Computed values

r²SCAN+SOC run on BaGe in Cmcm, electrons (remark: The undoped crystal's own electrons and holes change the coefficient by 10 μV/K or more up to 10²¹ per cm³ at 300 K, up to 10²¹ at 600 K and up to 10²¹ at 900 K, and the second set's often at heavier doping and lower temperature too. Those values hang on the overlap, and on giving electrons and holes the same relaxation time. r2SCAN can close a real gap. HSE06 gives these bands no gap) finished: Seebeck coefficient at 900 K (doping 1e+18 per cm³) = -19 μV/K, Seebeck coefficient at 900 K (doping 1e+19 per cm³) = -20 μV/K, Seebeck coefficient at 900 K (doping 1e+20 per cm³) = -23 μV/K, Seebeck coefficient at 900 K (doping 1e+21 per cm³) = -48 μV/K
r²SCAN+SOC run on NaNbN₂ in R3̄m, p-type conduction finished: Seebeck coefficient at 900 K (doping 1e+18 per cm³) = 725 μV/K, Seebeck coefficient at 900 K (doping 1e+19 per cm³) = 534 μV/K, Seebeck coefficient at 900 K (doping 1e+20 per cm³) = 341 μV/K, Seebeck coefficient at 900 K (doping 1e+21 per cm³) = 176 μV/K
HSE06+SOC run on Mg2InSbO6 in R3, electrons finished: Seebeck coefficient at 900 K (doping 1e+18 per cm³) = -495 μV/K, Seebeck coefficient at 900 K (doping 1e+19 per cm³) = -299 μV/K, Seebeck coefficient at 900 K (doping 1e+20 per cm³) = -126 μV/K
HSE06+SOC run on Ce(SO₄)₂·4H₂O in Fddd, p-type conduction (remark: The holes are so heavy that they may hop rather than move in bands, which the calculation assumes) finished: Seebeck coefficient at 900 K (doping 1e+18 per cm³) = 868 μV/K, Seebeck coefficient at 900 K (doping 1e+19 per cm³) = 669 μV/K, Seebeck coefficient at 900 K (doping 1e+20 per cm³) = 471 μV/K, Seebeck coefficient at 900 K (doping 1e+21 per cm³) = 274 μV/K